Computed values

Within PET-OMAD-S (machine-learned potential), intermetallic Co$_{2}$AlSn$_{2}$ [P$\bar{3}$m1] (under biaxial strain of +2% in the (10$\bar{1}$0) plane) is found to have a strain energy E$_{s}$ of 8.485 meV/atom and a half-trace of the in-plane stress tensor (compression negative) of 4.354 GPa.
Within r²SCAN, intermetallic Fe$_{3}$Pd$_{3}$Mn$_{2}$ [Pmmm] (under biaxial strain of +1.6% in the (001) plane) (remark: not the ground state; doubtful) is found to have a strain energy E$_{s}$ of 4.372 meV/atom.